Calculated properties

Q: What does DFT (r2SCAN) give for PtZn2Ag2 intermetallic [Cm, no. 8]?
A: The computed bandgap is 0.00 eV.